DFT results

mBEEF run on ilmenite cadmium metastannate (R-3, No. 148), Au substituting for Sn, 1-in-8 replacement finished: net magnetic moment of the simulation cell (spin only) = 1 μB, max. atomic spin moment ms = 0.342 μB
AM05 run on diniobium pentoxide (C2/m, No. 12), Pt substituting for Nb, 1-in-8 replacement finished: net magnetic moment of the simulation cell (spin only) = 1 μB, max. atomic spin moment ms = 0.358 μB
DFT (PBEsol) run on F6LiV (C2/m, No. 12), neutral vacancy on the F sublattice (site 1 of 2), calculated in a cell of 32 atoms finished: net magnetic moment of the simulation cell (spin only) = 1 μB, max. atomic spin moment ms = 0.440 μB
r2SCAN+rVV10 run on FeNbO4 (C2/m), S substituting for O (site 2 of 4), 1 in 24 (remark: not the ground state) finished: net magnetic moment of the simulation cell (spin only) = 30 μB, max. atomic spin moment ms = 4.039 μB
DFT-LDA run on Cl8Mn3Na2 (R-3m, No. 166), Se substituting for Cl (3-fold site), 1-in-16 replacement finished: net magnetic moment of the simulation cell (spin only) = 29 μB, max. atomic spin moment ms = 4.300 μB
DFT (PBEsol) run on MgNa2Se4Zr (P2/m, No. 10), neutral Mg self-interstitial, calculated in a cell of 32 atoms (remark: doubtful) finished: net magnetic moment of the simulation cell (spin only) = 0.495 μB, max. atomic spin moment ms = 0.100 μB
DFT (PBEsol) run on dicobalt diphosphate (P21/c, No. 14), neutral vacancy on the O sublattice (site 4 of 4), calculated in a cell of 44 atoms (remark: not the ground state) finished: net magnetic moment of the simulation cell (spin only) = 24 μB, max. atomic spin moment ms = 2.563 μB
r2SCAN meta-GGA run on BaAg2TiF8 (P2/m), Ga substituting for Ti, 1 in 4 finished: net magnetic moment of the simulation cell (spin only) = 1 μB, max. atomic spin moment ms = 0.118 μB
revTPSS run on AlGaS3 (R32, No. 155), Sb substituting for S (site 1 of 2), 1-in-24 replacement finished: net magnetic moment of the simulation cell (spin only) = 1.001 μB, max. atomic spin moment ms = 0.220 μB
DFT-LDA run on F6KMnRb2 (I4/m, No. 87), neutral vacancy on the Rb sublattice, calculated in a cell of 30 atoms finished: net magnetic moment of the simulation cell (spin only) = 11 μB, max. atomic spin moment ms = 3.805 μB
r2SCAN meta-GGA run on magnesium aluminium oxide (Cmcm, No. 63), W substituting for Mg, 1-in-6 replacement finished: net magnetic moment of the simulation cell (spin only) = 2 μB, max. atomic spin moment ms = 1.104 μB
HSE12s run on zinc telluride, Pt substituting for Zn, 1-in-16 replacement (remark: doubtful) finished: net magnetic moment of the simulation cell (spin only) = 2 μB, max. atomic spin moment ms = 0.707 μB
r2SCAN+rVV10 run on MnZnF4 (Pnc2), neutral F vacancy (next to 1 Mn and 2 Zn), 24-atom cell (remark: not the ground state) finished: net magnetic moment of the simulation cell (spin only) = 19 μB, max. atomic spin moment ms = 4.420 μB
optPBE-vdW run on FeNa2O4Tl (P2/m, No. 10), Hf substituting for Tl, 1-in-4 replacement (remark: doubtful) finished: net magnetic moment of the simulation cell (spin only) = 0.002 μB, max. atomic spin moment ms = 3.818 μB
DFT-LDA run on AcRb2Se4Y (P2/m, No. 10), As substituting for Se (next to 2 Ac, 3 Rb and 1 Y), 1-in-16 replacement finished: net magnetic moment of the simulation cell (spin only) = 1 μB, max. atomic spin moment ms = 0.417 μB
r2SCAN+rVV10 run on indium monophosphide, Fe substituting for In, 1-in-16 replacement finished: net magnetic moment of the simulation cell (spin only) = 5 μB, max. atomic spin moment ms = 3.587 μB
r2SCAN meta-GGA run on Al3As2Sb (P63mc, No. 186), neutral vacancy on the Sb sublattice, calculated in a cell of 48 atoms (remark: doubtful) finished: net magnetic moment of the simulation cell (spin only) = 1 μB, max. atomic spin moment ms = 0.125 μB
TM run on Y6ScAlN8 (R-3m), neutral Y vacancy (site 3 of 3), 48-atom cell (remark: doubtful: the moment doesn't fit the electron count, so bands are partly filled on this k-mesh) finished: net magnetic moment of the simulation cell (spin only) = 1.476 μB, max. atomic spin moment ms = 0.386 μB
DFT (PBEsol) run on Cs2PdSeTe (Cm, No. 8), As substituting for Te, 1-in-7 replacement finished: net magnetic moment of the simulation cell (spin only) = 1 μB, max. atomic spin moment ms = 0.272 μB
HLE16 run on SSeTe2W2 (P3m1, No. 156), neutral vacancy on the W sublattice (next to 3 S and 3 Se), calculated in a cell of 24 atoms (remark: doubtful) finished: net magnetic moment of the simulation cell (spin only) = 0.458 μB, max. atomic spin moment ms = 0.136 μB
rVV10 run on MoSSe7W3 (Pm, No. 6), neutral antisite W on the Se sublattice (site 4 of 7), calculated in a cell of 24 atoms (remark: doubtful: the moment doesn't fit the electron count, so bands are partly filled on this k-mesh) finished: net magnetic moment of the simulation cell (spin only) = 0.626 μB, max. atomic spin moment ms = 0.219 μB
DFT (PBEsol) run on double perovskite GdO6RuSr2, neutral antisite Sr on the Ru sublattice, calculated in a cell of 40 atoms (remark: not the ground state) finished: net magnetic moment of the simulation cell (spin only) = 34 μB, max. atomic spin moment ms = 6.765 μB
SCAN+rVV10 run on AgBC4N4 (P-43m), Se substituting for N, 1 in 16 finished: net magnetic moment of the simulation cell (spin only) = 1 μB, max. atomic spin moment ms = 0.461 μB
WC run on Mg2GeO4 (Pbam), neutral Mg vacancy, 28-atom cell finished: net magnetic moment of the simulation cell (spin only) = 2 μB, max. atomic spin moment ms = 0.589 μB
optB88-vdW run on beta-tungstia (Pbcn, No. 60), Ru substituting for W, 1-in-8 replacement (remark: doubtful: the moment doesn't fit the electron count, so bands are partly filled on this k-mesh) finished: net magnetic moment of the simulation cell (spin only) = 1.777 μB, max. atomic spin moment ms = 0.910 μB
PBEsol+SOC run on scheelite zirconium orthogermanate, Mn substituting for Ge, 1-in-4 replacement finished: net magnetic moment of the simulation cell (spin only) = 2.999 μB, max. atomic spin moment ms = 2.589 μB, largest magnitude of the atomic orbital moment μL = 0.032 μB
DFT-LDA run on Al2GaP3 (P3m1, No. 156), neutral vacancy on the P sublattice (next to 4 Al), calculated in a cell of 24 atoms (remark: doubtful: the moment doesn't fit the electron count, so bands are partly filled on this k-mesh) finished: net magnetic moment of the simulation cell (spin only) = 0.769 μB, max. atomic spin moment ms = 0.047 μB
r2SCAN meta-GGA run on cubic double perovskite strontium aluminum tantalate, Te substituting for Ta, 1-in-4 replacement finished: net magnetic moment of the simulation cell (spin only) = 0.999 μB, max. atomic spin moment ms = 0.245 μB
EV93 run on GeLu2O7Si (Cm, No. 8), Ga substituting for Si, 1-in-4 replacement finished: net magnetic moment of the simulation cell (spin only) = 1.002 μB, max. atomic spin moment ms = 0.540 μB
rVV10 run on Ga5In3S4Se4 (P3m1, No. 156), Br substituting for Se (site 2 of 4), 1-in-12 replacement (remark: doubtful) finished: net magnetic moment of the simulation cell (spin only) = 0.371 μB, max. atomic spin moment ms = 0.039 μB
DFT (PBEsol) run on AgCd2GaSe4 (I-42m, No. 121), Sb substituting for Se, 1-in-16 replacement (remark: doubtful) finished: net magnetic moment of the simulation cell (spin only) = 0.333 μB, max. atomic spin moment ms = 0.073 μB
r2SCAN+D3(BJ)-ATM run on As2Rb2Sn (Ibam, No. 72), Te substituting for As, 1-in-12 replacement finished: net magnetic moment of the simulation cell (spin only) = 1 μB, max. atomic spin moment ms = 0.141 μB